Calculated properties

Calculations on La₆YCd in P4mm with r2SCAN meta-GGA yield a V/N of 35.6 Å³ per atom.